Crystal	System	Functional	Remark	Core-level W 4f7/2 binding energy (from the Fermi level, calibrated to one measured line) [eV]	Core-level W 4f7/2 binding-energy shift (relative to the substrate's own line) [eV]
clean (110) surface of tungsten	surface W atom (bonded to 2 H and 10 W, and to 2 B of the adsorbate; 0.1 Å above the adsorbate-free surface's top heavy atom) beside reacted B2H6 (split into BH3 (on W), BH2 (on W) and H (on W)), coverage 0.88 per nm²	RPBE ΔSCF on r2SCAN+rVV10 geometries	its lab check passed, but had no case like this; other products may be lower	31.42	0.03